First-principles data

Compound	Space group	Case	Method	Remark	Conduction band minimum below the vacuum level [eV]
AuHO₂	Pmn2₁	two-dimensional (2D) nanosheet, 1L nanosheet	LDA	doubtful	5.62